Calculated properties

amorphous HfO2 on amorphous InGaZnO4, In atom (bonded to 5 O at 2.13 to 2.33 Å; 0.9 Å into the amorphous InGaZnO4 from the interface) in a stack by PBEsol ΔSCF on HSE06 geometries (remark: atoms' shifts narrowly missed their lab check; one small model of the interface) -> In 3d chemical shift from the average binding energy in the bulk-like region of the amorphous InGaZnO4 0.12 eV, initial-state shift ΔEB of the In 3d level relative to its mean in the interior of the amorphous InGaZnO4 0.18 eV, final-state (relaxation) component of the In 3d chemical shift referenced to the mean peak position inside the amorphous InGaZnO4 -0.06 eV
reaction Ir(acac)3* → Ir(CH3C(O)CC(CH3)O)(acac)2* + H* on Ir(111) precovered with 5.0 O per nm², 1.61 nm² cell, acac: acetylacetonate by rev-vdW-DF2 (remark: this method missed its lab check on clean surfaces' barriers) -> activation barrier relative to the adsorbed reactant 0.67 eV, transition-state energy relative to that on the clean surface, both referenced to the gas phase 0.74 eV
Ca-doped BaTiO3 perovskite (1 Ca replacing Ba per 8 f.u.), stress-free, space group Cm, pseudocubic axes a ≤ b ≤ c, single domain at 0 K and fixed strain by LDA (remark: the same calculation in r2SCAN+rVV10 missed its lab check; functionals give different space groups; seems to include a switch that may be irreversible; the cell is polar, so this may be a frozen ferroelectric's response) -> secant permittivity along b between ±1 MV/cm 237, b-axis induced polarization at E = 1 MV/cm (stiffer bias polarity) 12.04 μC/cm2, charged energy density for a b-axis field of 1 MV/cm with the dielectrically stiffer polarity 4.75 J/cm³, induced polarization ΔP at E = 1 MV/cm in the more polarizable sense of b 29.76 μC/cm2, charged energy density for a b-axis field of 1 MV/cm with the dielectrically softer polarity 5.34 J/cm³
dipolar dissociation (DD) channel e⁻ + AlCl3(C2H4) → Cl⁻ + [AlCl2(C2H4)]⁺ + e⁻ (gas phase) by PBE0-D3(BJ)//ωB97X-D3(BJ) (remark: not checked against measurements) -> 0 K thermochemical threshold energy 8.03 eV